Computed values

Q: What does ωB97X-D3(BJ) give for gaseous AlMe2(CH2Ph) (name: (benzyl)dimethylaluminium)?
A: The shortest central atom–ligand distance d(Al–C) is 1.953 angstrom, the largest Al–C separation between centre and ligand is 1.970 angstrom, the smallest C–Al–C bond angle is 119 deg and the largest ∠C–Al–C is 121 deg.

Task: estimate the ωB97X-D3(BJ) result for gaseous AlMe3(OMe2)⁻ (doublet, in loosely held pieces, anion of: (dimethyl ether)trimethylaluminium).
Answer: distance between the closest pair of aluminum and carbon atoms 2.009 angstrom and internuclear separation R(Al–O) 1.795 angstrom

Task: estimate the PBE0-D3(BJ) result for gaseous Al(CH3CH2CH2CH2)(CH3)2.
Answer: minimum centre–ligand Al–C bond length 1.961 angstrom, longest Al-C bond length from the central atom to a ligand 1.97 angstrom, intrinsic atomic orbital (IAO) charge on the central Al 1.12 e and q(Al) from Bader analysis, central atom 2.30 e

Q: What does ωB97X-D3(BJ) give for gaseous AlCpH (name: (cyclopentadienyl)hydridoaluminium)?
A: The shortest central atom–ligand distance d(Al–C) is 2.223 angstrom, the largest Al–C separation between centre and ligand is 2.392 angstrom, the Al–H interatomic distance (central atom to ligand) is 1.628 angstrom and the angle between the Al–Cp centroid vector and the Al–H bond is 128 deg.